First-principles data

PBEsol (partly with r2SCAN force constants) + T-matrix and Boltzmann transport predicts that Si-site Cd (Cd(Si)) in 3C-SiC [F-43m] (charge +1, 3 unpaired electrons, no free-carrier scattering) (remark: the same calculation in r2SCAN missed its lab check on dopants that give free carriers; the defect's scattering is probably a little low; leaves out scattering by the defect's spin or reorientation; may not be converged in the phonon mesh; from a small supercell, whose images affect the defect strongly; sensitive to a small gap between the defect's levels) has a lattice thermal conductivity at 300 K (1e17 defects/cm³) of 478 W/(m K), a lattice thermal conductivity at 300 K (1e18 defects/cm³) of 451 W/(m K), a lattice thermal conductivity at 300 K (1e19 defects/cm³) of 358 W/(m K) and a lattice thermal conductivity at 300 K (1e20 defects/cm³) of 177 W/(m K).